DFT results

Calculations on gaseous Ti(C15H27N2)(C7H7) (C15H27N2 has SMILES CC(C)(C)c1nc(C(C)(C)C)c(C(C)(C)C)[n-]1, C7H7 has SMILES C1=CC=C[CH-]C=C1) (of the crystal in space group P21/c, Z = 4 (primitive cell), hypothetical packing adopted from the Zr analogue) with r2SCAN on geometries relaxed in each spin yield an energy of the S = 1 state relative to the S = 0 state of 91 kJ/mol.